First-principles data

According to DD-PBE0 on HSE06 geometries, an Al-site vacancy in α-Al₂O₃ (charge +3, spin 2, about C1 symmetry, nucleus: Al with 6 O at 1.82 to 1.94 Å, 1.9 Å from the atom with the most spin) (remark: a lower, rearranged state exists; the state is in doubt; the ground state is unsure; the isotropic part lacks core polarization) has an isotropic component of the aluminum-27 hyperfine interaction of -9.30 MHz and a ²⁷Al dipolar hyperfine coupling b (A∥ = a_iso + 2b) of -0.33 MHz.
At the DD-PBE0 on HSE06 geometries level, a vacancy of Al next to a vacancy of N in wurtzite AlN (P63mc) (charge +3, spin 3/2, about Cs symmetry, nucleus: Al with 4 N at 1.87 to 1.88 Å, 1.88 Å from the atom with the most spin) (remark: a state with opposed spins is lower; the ground state is unsure; the isotropic part lacks core polarization) shows an isotropic component of the aluminum-27 hyperfine interaction of -10.4 MHz and a ²⁷Al dipolar hyperfine coupling b (A∥ = a_iso + 2b) of 0.43 MHz.